[HSE06 on r²SCAN geometries] non-crystalline InGaZnO4 formed by cooling at 3 kelvin per picosecond, O atom (bonded to 2 In and 2 Zn; to 2 In and 1 Zn without the defect; 2.46 Å from the defect) at interstitial H (charge -1; as H on metal; nearest metals Zn at 1.8 Å, In at 1.9 Å, Zn at 2.5 Å, In at 3.4 Å and Zn at 3.5 Å) (remark: such values missed their lab check; a learned potential made the glass; usually not the lowest form at this charge; includes a lasting rearrangement of the glass): oxygen-17 quadrupolar coupling C_Q = -2.20 MHz